Calculated properties

* K3SmGa3B12S12I [P6322], on the r2SCAN structure: LC-ωPBE (remark: 4f levels left out) calculated band gap 8.53 eV; vs experiment: optical gap = 2.35 eV (diffuse reflectance)
* BaV2O6·H2O [P212121, #19], using the r²SCAN-relaxed structure: r²SCAN0 calculated band gap 5.77 eV